Calculations on MnCoNi2 (Pmmm) (+0.75% biaxial strain in the (001) plane) with DFT-PBEsol yield a density of states within about 0.4 eV of the Fermi level of 1.277 states/eV per atom, a largest spin moment on one atom of 2.885 μB, an energy relative to the unstrained cell of 1.551 meV/atom and a mean in-plane stress, positive in tension of 3.160 GPa.

Calculations on B2SbAs (Cm) (Cm ordering, 50% unlike pairs) with DFT-PBEsol yield a volume of 15.6 Å³ per atom.

With SevenNet-0 (machine-learned potential), we obtain for CuInSbO4 (Imma) a lowest optical phonon at the zone centre (negative if imaginary) of -371.2 cm⁻¹.

Calculations on Li2FeBr5 (Cm) with DFT-r2SCAN (remark: doubtful: it includes the strain energy of another functional's geometry) yield a formation energy of -1.29 eV per atom.